Simulation summary

α-cristobalite SiO2(101) with 4.9 single silanols per nm², band of the Si-O stretch of O bonded to Si and Zr (one mode per cell) at the reacting site after the step Zr-O-H* + Hf(NMe2)4 → Zr-O-Hf(NMe2)3* + HNMe2 (earlier: ZrCl4 binds at O-H and loses Cl as HCl, then H2O replaces the grafted group's Cl with OH, releasing HCl (three times)), 1.6 nm² cell by r2SCAN+rVV10 (remark: such values missed their lab check in r2SCAN+rVV10; the product may have lower forms) => harmonic frequency ω 1034 cm⁻¹, harmonic wavenumber with deuterium substituted for hydrogen 1027 cm⁻¹
uncovered (0001) face of ruthenium, band of the Ru-O stretch of O bonded to Mo and Ru (mixed with the Mo-Cl stretch of Cl bonded to Mo; the higher in wavenumber of 2 such; one mode per cell) at the reacting site after the step MoO2Cl2 → MoO2Cl* + Cl*, 1.0 nm² surface cell by r2SCAN+rVV10 (remark: such values missed their lab check in r2SCAN+rVV10; the product may have lower forms) => harmonic frequency ω 433 cm⁻¹
OH/H-terminated Ge(100)-(2×1) (one of each per dimer, all OH on the same side of the dimer row), band of the Ge-O stretch of O bonded to Ge and Mo (mixed with the Mo-O stretch of O bonded to Ge and Mo; one mode per cell) at the reacting site after the step O-H* + MoO2Cl2 → O-MoO2Cl* + HCl, 1.3 nm² surface cell by r2SCAN+rVV10 (remark: the product may have lower forms) => harmonic frequency ω 461 cm⁻¹, harmonic wavenumber with deuterium substituted for hydrogen 461 cm⁻¹
monoclinic HfO2 (space group P21/c), Mg on Hf's site next to S on O's site, charge +2, at a 3-fold site of O, C1 symmetry, local vibrational mode: the 2nd highest of 2, mainly a stretch of O-S by HSE06 at r2SCAN's lattice (remark: its lab check passed, but had no case like this; may lie within the host's longitudinal optical band) => harmonic frequency ω 876 cm⁻¹
β-Si3N4(0001) with 6.0 NH2 and 6.0 NH per nm², band of the bend of NH bonded to two Si (the higher in wavenumber of 2 such; one mode per cell) at the reacting site after the step Ru(dmbd)(CO)3 → Ru(dmbd)(CO)2* + CO (dmbd = 2,3-dimethylbutadiene), 1.5 nm² cell by r2SCAN+rVV10 (remark: such values missed their lab check in r2SCAN+rVV10; the product may have lower forms) => harmonic frequency ω 1197 cm⁻¹, harmonic wavenumber with deuterium substituted for hydrogen 1013 cm⁻¹
HfSiO4 (space group I41/amd), P on Si's site next to Ti on Hf's site, charge 0, C2v symmetry, local vibrational mode: the 2nd highest of 2 by PBEsol at r2SCAN's lattice (remark: its lab check passed, but had no case like this; may lie within the host's longitudinal optical band) => harmonic frequency ω 1110 cm⁻¹
AlN, (Hf_Al + N_i) complex, charge 0, Cs symmetry, local vibrational mode: the only one by PBEsol at r2SCAN's lattice => harmonic frequency ω 1098 cm⁻¹
2H-MoS2, (C_S + Re_Mo) complex, 2H polytype, at the measured lattice, charge +1, Cs symmetry, local vibrational mode: the highest of 3 by DFT (PBEsol) => harmonic frequency ω 629 cm⁻¹
fluorinated rutile SnO2(110), with 4.7 terminal F and 4.7 bridging F per nm², band of the symmetric Sn-F stretch of F bonded to two Sn (6 modes per cell), 1.3 nm² cell by DFT (PBEsol) (remark: such values missed their lab check in r2SCAN+rVV10) => intensity-weighted harmonic frequency ΣI_iω_i/ΣI_i 450 cm⁻¹
hydroxyl-covered (0001) face of alpha-Al2O3 with 15.3 bridged OH groups/nm², band of the bend of CH bonded to two C and Ru (the 4th highest in wavenumber of 5 such; 2 modes per cell) at the reacting site after the step O-H* + RuCp2 → O-Ru(C5H5)* + CpH, 1.4 nm² surface cell by DFT (PBEsol) (remark: such values missed their lab check in r2SCAN+rVV10; the product may have lower forms) => intensity-weighted harmonic frequency ΣI_iω_i/ΣI_i 847 cm⁻¹
Si(100)-(2×1), with one NH2 and one H on each dimer, and every NH2 on the same side of the row, band of the rock of CH3 bonded to C (mixed with the C-C stretch of CH3 bonded to C; the higher in wavenumber of 2 such; 2 modes per cell) at the reacting site after the step N-H* + Hf(NEtMe)4 → N-Hf(NEtMe)3* + HNEtMe, 1.2 nm² cell by r2SCAN+rVV10 (remark: the product may have lower forms) => intensity-weighted harmonic frequency ΣI_iω_i/ΣI_i 1066 cm⁻¹, harmonic wavenumber with deuterium substituted for hydrogen 900 cm⁻¹
Mo(110), with half a layer of O in threefold hollows (2×1), band of the scissor of NH2 bonded to two Mo (one mode per cell) at the reacting site after the step NH3 → NH2* + H* (NH3 dissociates at a bond to H), 1.1 nm² cell by rev-vdW-DF2 (remark: such values missed their lab check in r2SCAN+rVV10; the product may have lower forms) => harmonic frequency ω 1508 cm⁻¹
amorphous InGaZnO4 with 6.9 OH per nm², band of the O-H stretch of hydrogen-bonded OH bonded to Ga and In (the lower in wavenumber of 2 such; one mode per cell) at the reacting site before the step O-H* + O-WF5* → (O)2WF4* + HF (earlier: WF6 binds at O-H and loses F as HF), 1.2 nm² cell by r2SCAN+rVV10 (remark: such values missed their lab check in r2SCAN+rVV10; one small patch, and a learned potential made the glass) => harmonic frequency ω 3262 cm⁻¹, harmonic wavenumber with deuterium substituted for hydrogen 2381 cm⁻¹
zinc-blende InP (space group F-43m), B on In's site next to interstitial H, charge -1, C3v symmetry, local vibrational mode: the highest of 7 found about its light atoms, mainly a stretch of B-H by PBEsol at r2SCAN's lattice (remark: the defect has a further local mode, which wasn't calculated) => harmonic frequency calculated in the 64-atom host supercell with one k-point 2296 cm⁻¹
4H-SiC, (C_Si + N_C) complex, 4H polytype, charge 0, Cs symmetry, local vibrational mode: the 3rd highest of 3, mostly of atoms other than the defect's C and N, in a phonon gap by HSE06 at r2SCAN's lattice (remark: its lab check passed, but had no case like this) => harmonic frequency ω 714 cm⁻¹
hydroxylated monoclinic ZrO2(001), with 7.5 bridging OH per nm², band of the bend of OH bonded to two Zr (the highest in wavenumber of 4 such; 3 modes per cell) at the reacting site before the step O-H* + SiMe3(NMe2) → O-SiMe3* + HNMe2, 1.1 nm² cell by rev-vdW-DF2 (remark: such values missed their lab check in r2SCAN+rVV10) => intensity-weighted harmonic frequency ΣI_iω_i/ΣI_i 1013 cm⁻¹